{"formula": "V_Si-4H complex near the HfSiO4/Si(001) interface", "case": "d = 3.1 Å into Si, interface 1: upper Si(001)/HfSiO4", "xc": "r2SCAN meta-GGA", "remark": "one site in one model; includes a wider rearrangement of the stack; the defect moves or rebonds away from this site; not checked against measurements", "binding energy (positive if bound) relative to 4 separate atoms of interstitial H 7.9 Å into the Si (Fermi level at the VBM of Si) [eV]": 5.74, "binding energy (positive if bound) relative to 4 separate atoms of interstitial H 7.9 Å into the Si (Fermi level at mid-gap of Si) [eV]": 7.26, "binding energy (positive if bound) relative to 4 separate atoms of interstitial H 7.9 Å into the Si (Fermi level at the CBM of Si) [eV]": 7.15}